{"formula": "tantalum trisulfide", "sg": "P-1", "xc": "r2SCAN+rVV10", "formation energy [eV per atom]": -0.9}
{"formula": "FrHgSb", "sg": "P63/mmc", "xc": "optB86b-vdW", "formation energy [eV per atom]": -0.3}